DFT results

crystal & space group & method & result \\
\hline
monoclinic K$_3$Zn$_2$Fe$_2$S$_6$ & C2/m & r2SCAN meta-GGA & magnetic moment 0.00 μ_B/atom \\
tetragonal MgMn$_2$Ge$_2$ & I4/mmm & r2SCAN meta-GGA & crystallographic density D$_x$ 5.28 g/cm³; energy above the lowest-energy combination of other phases 102 meV/atom; cohesive energy per atom 3.33 eV per atom; DOS at E$_F$ 0.37 per eV per atom \\
URu3B2 & P6/mmm & GGA-PBE & maximum local magnetic moment 1.44 Bohr magnetons; J$_s$ 0.20 T; magnitude of the spin polarization at the Fermi level 23 %; energy gain of the FM state over the most stable alternative spin configuration 17 meV per magnetic atom \\
orthorhombic GdMoO$_3$ & Pnma & r2SCAN meta-GGA & magnetic moment 0.00 μ_B/atom \\